First-principles data

Q: What does PBEsol+DMFT give for Mo2CoPt2CuAl2 [P-4m2] (on the lattice of Ti2CoPt2CuAl2)?
A: The largest long-lived d-shell local moment in the paramagnetic state is 1.061 Bohr magnetons, the max. instantaneous d moment is 1.900 Bohr magnetons and the quasiparticle mass renormalization is 2.040.

Q: What does DFT-r2SCAN give for BiCa2NaO5 [Immm]?
A: The ΔE_f is -2.06 eV per atom.